Simulation summary

Crystal  Theory  Atoms swapped into the seed [%]
Au on Pd(100) at −2% strain, at 320 K and 0.5 ML/s  PBE hop and exchange barriers with kinetic Monte Carlo  0.0